Simulation summary

Crystal	Space group	System	Method	Remark	Result
RhSi	Pnma	C on Si's site	GGA-PBEsol	not checked against measurements	formation energy relative to that of C's most stable site (extreme Rh-rich limit, where a native defect costs no energy) 0.00 eV; formation energy relative to that of C's most stable site (extreme Si-rich limit, where a native defect costs no energy) 2.32 eV; formation energy relative to that of C's most stable site (chemical potentials midway between their two extremes) 0.00 eV
Rh	Fm-3m	interstitial C	r²SCAN	not checked against measurements	formation energy relative to that of C's most stable site 0.00 eV